With MACE-MPA-0 (machine-learned potential), we obtain for Sr3Au2Sn3Pb [Cm] (remark: doubtful: this method may have relaxed the cell to another structure than the given one) a volume per atom of 30.4 Å³ per atom.
Calculations on Sc3RhNi2(110) surface [P4/mmm] (thickness t = 8.9 Å) with hybrid DFT (HSE06) (remark: doubtful: it includes the strain energy of another functional's geometry) yield a surface energy γ of 1.47 J/m².
With OFR2, we obtain for Ga substituting for Sn (site 3 of 4) in MgLa2Sn9 [P4/mmm] (1 in 18) (remark: doubtful: it includes the strain energy of another functional's geometry) a substitution energy of 0.22 eV.
With HSE12s, we obtain for the (10-10) surface of ZrTaAlC [P63mc] (8.2 Å film) a near-Fermi-level density of states (DOS, window half-width ≈ 0.2 eV) of 0.453 states/eV per atom.
With DFT (LDA), we obtain for a neutral Pt interstitial in Ca4Pt3 [R-3m] (28-atom cell) a near-Fermi-level density of states (DOS, window half-width ≈ 0.4 eV) of 0.320 states/eV per atom.
Calculations on Fe substituting for B in Mg3BN3 [P4/mmm] (1 in 8) with DFT (PBEsol) yield a substitution energy of 3.28 eV.
With PET-OMat-S (machine-learned potential), we obtain for a Vac_{Nb}^0 center (next to 1 C and 5 N) in TiNbCN [P4mm] (vs. pure elements, 32 atoms/cell) a formation enthalpy of 2.50 eV.
Calculations on Ge6SSe4Te [P1] with HLE17 yield a calculated widest DOS gap near the Fermi level EF of 0.778 eV and a calculated energy gap between occupied and unoccupied states of 0.778 eV.
With DFT (PBEsol), we obtain for a (0001) film of Ni2Sn3 (about 12 Å thick, with In for the outermost Sn) (remark: doubtful) a near-Fermi-level density of states (DOS, window half-width ≈ 0.2 eV) of 0.455 states/eV per atom.
With r2SCAN+rVV10, we obtain for MgLa2CoC [P4/mmm] a near-Fermi-level density of states (DOS, window half-width ≈ 0.4 eV) of 0.633 states/eV per atom.
With OFR2, we obtain for a Ga_{Si} center (site 1 of 2) in TaSiC2 [Cm] (1/12 substitution) (remark: doubtful: it includes the strain energy of another functional's geometry) a substitution energy of 0.45 eV.
With hybrid DFT (HSE06), we obtain for ZrNbNiP [P2_1/m] (remark: doubtful: it includes the strain energy of another functional's geometry) an E_form of -0.96 eV per atom.
Calculations on the (010) surface of Ba5Bi2O2 [C2/m] (11.1 Å film) with r2SCAN+D3(BJ)-ATM yield an EA of 2.02 eV.
Calculations on C substituting for N (next to 6 Nb) in HfTa2Nb3N6 [P-6m2] (1 in 24) with DFT (r2SCAN) yield a unit-cell parameter a of 2.991 Å, a length of lattice vector c of 16.71 Å, an average distance from the dopant site to its 6 nearest neighbors of 2.204 Å and a relative change in volume per atom of 0.139 %.
With r2SCAN+rVV10, we obtain for Tl3SCl [C2/m] a calculated widest DOS gap near the Fermi level EF of 0.365 eV and a calculated energy gap between occupied and unoccupied states of 0.365 eV.
Calculations on a (11-20) thin film of Hf4InC2Sb (~8 Å thick, indexed on the ordered crystal's axes, outermost Sb replaced by As) with hybrid DFT (HSE06) yield a calculated band gap Eg of 0.00 eV.